According to optB86b-vdW, ordered Na$_{0.5}$Li$_{0.5}$NiO$_{2}$ in P$\bar{1}$ (remark: doubtful: it includes the strain energy of another functional's geometry) has an energy of mixing from NaNiO2 and LiNiO2 in the P21/c structure of 17.33 meV/atom.
At the DFT (PBEsol) level, VCr$_{3}$S$_{6}$ in R$\bar{3}$ (remark: not the ground state) shows an elastic Debye temperature of 482.0 K.
According to r2SCAN+D3(BJ), Ba$_{4}$ClF$_{7}$ in Pm has a mean electron mass of 0.52 electron masses.
According to DFT-LDA, Mg4VPAs6 in Cm (remark: doubtful: it includes the strain energy of another functional's geometry) has an energy of formation of -0.2 eV per atom.
At the DFT (PBEsol) level, Ca$_{2}$AuB in R3m (in the unit cell of Ca$_{2}$IrB) (remark: doubtful) shows a mean Fermi velocity of 3.821 10⁵ m/s.
According to DFT-LDA, CaMgZnAl in F$\bar{4}$3m (under 3 GPa) (remark: without LO-TO splitting) has a top optical phonon of 286 cm⁻¹.
At the PBE0 level, ScSeH in P$\bar{6}$m2 (in the unit cell of ScSH) shows a calculated smallest direct gap of 1.975 eV.
At the DFT (PBEsol) level, ZnHfO3 in Pnma shows a calculated band gap of 2.9 eV.